Within harmonic transition-state theory on RPBE//rev-vdW-DF2, the elementary step *BCl → *B + *Cl on Rh(100) (remark: the saddle has no imaginary mode on a rigid slab) is found to have a log10(k_f/s⁻¹) at 200 °C of 7.7, a log10(k_f/s⁻¹) at 300 °C of 8.5, a log10(k_f/s⁻¹) at 400 °C of 9.1 and a 300 °C reverse rate constant per site at unit coverages, log10(k/s⁻¹) of 5.7.
Within harmonic transition-state theory on RPBE//rev-vdW-DF2, Hf(NH3)I3* dissociation into HfI3* and NH3* on the Hf/N-terminated HfN(100) surface is found to have a log10(k_f/s⁻¹) at 200 °C of 5.7, a log10(k_f/s⁻¹) at 300 °C of 6.9 and a log10(k_f/s⁻¹) at 400 °C of 7.8.
Within harmonic transition-state theory on RPBE//rev-vdW-DF2, the reaction Mo(cyclo[CCHCHCHCH])* → Mo* + cyclo[CCHCHCHCH]* on Si-terminated hexagonal MoSi2(10-11) (remark: DFT didn't follow the whole path) is found to have a log10(k_f/s⁻¹) at 200 °C of -6.6, a log10(k_f/s⁻¹) at 300 °C of -3.0, a log10(k_f/s⁻¹) at 400 °C of -0.5 and a 300 °C reverse rate constant per site at unit coverages, log10(k/s⁻¹) of 11.7.
the reaction HCOOH* → HCO* + OH* on Ru(10-15) precovered with 2.2 tmm per nm² (1.35 nm² cell, tmm: trimethylenemethane) was studied in harmonic transition-state theory on RPBE//rev-vdW-DF2 (remark: the layer rearranges into a lower form than its reference; an adsorbed state may be short-lived; the layer has a lower arrangement that the search missed; counts from the reactant's rearranged layer; the search may have missed a lower arrangement of the layer), where its log10(k_f/s⁻¹) at 200 °C equals 9.8, its log10(k_f/s⁻¹) at 300 °C equals 10.4 and its log10(k_f/s⁻¹) at 400 °C equals 10.9.